Task: estimate the DFT-r2SCAN result for a (11-20)-oriented silver chromium disulfide surface in R3m (slab thickness = 7.1 Å).
Answer: electron affinity 4.90 eV

Q: What does DFT-PBE give for a (11-20)-oriented zinc silicon nitride surface in R-3m (slab thickness = 8.5 Å)?
A: The electron affinity is 3.94 eV.

Task: estimate the DFT-r2SCAN result for YScGa2O6 in R3 (remark: doubtful).
Answer: hole mass (harmonic mean over directions) 2.135 m_e

Q: What does DFT-PBE give for a neutral Ga vacancy defect (v_Ga) (site 1 of 2) in GaAl2N3 in Cm (pure-element reservoirs, 36-atom supercell)?
A: The defect formation energy is 7.08 eV.

Task: estimate the DFT-PBEsol result for Y2Sc3AlN6 in Cm.
Answer: lattice constant a 10.63 Å, lattice constant b 3.200 Å, lattice constant c 9.344 Å, density 4.915 g/cm³, mean distance to the nearest neighbour 2.154 Å and β of the conventional cell 115.8 °

Q: What does DFT (LDA) give for In3GaTe2Se2 in C2 (remark: doubtful: the gap is so narrow that the bands may be inverted)?
A: The mean electron mass is 0.44 m_e.

Q: What does DFT-PBE give for L12 Cu3Pd in Pm-3m?
A: The energy of formation is -0.10 eV/atom.

Task: estimate the DFT-PBE result for the (110) surface of NbFeSb in F-43m (6.3 Å film) (remark: doubtful).
Answer: work function 4.12 eV